Computed values

We ran PBEsol on a substitutional nickel impurity at the iron site (3-fold site) in Fe5B2Si in I4/mcm (1 in every 20 substituted) (remark: doubtful: it relaxed to a cell whose proportions differ from the given one's by over 8%) and found that its density of states within about 0.4 eV of the Fermi level is 0.892 states/eV per atom, its spin polarisation near the Fermi level is -37.58 %, its net spin moment of the cell is 28.78 μB and its largest spin moment on one atom is 1.881 μB.
We ran PBEsol on a (100) film of ScHf2Zn9 (film thickness ~8 Å, plane indexed on the ordered lattice, Hg replacing the outermost Zn atoms) and found that its mean distance to the nearest neighbour is 2.604 Å, its height between the outermost atoms is 7.953 Å and its distance from a replaced site to the nearest atom of the rest of the film is 2.499 Å.
We ran PBEsol on Sc2Cu2Sn in Cmmm and found that its formation energy is -0.5 eV/atom.
We ran r2SCAN on a substitutional phosphorus impurity at the selenium site in BaAl2Se2Te2 in Cccm (1 in every 8 substituted) and found that its net spin moment of the cell is 1 μB and its largest spin moment on one atom is 0.315 μB.